Calculated properties

YAgTe2 (P-421m) by r2SCAN => 1D RMS atomic displacement (Y, 0 K) 4.3 pm, 1D RMS atomic displacement (Y, 300 K) 10.9 pm, 1D RMS atomic displacement (Ag, 0 K) 5.3 pm, 1D RMS atomic displacement (Ag, 300 K) 16.1 pm, 1D RMS atomic displacement (Te, 0 K) 4.0 pm, 1D RMS atomic displacement (Te, 300 K) 11.1 pm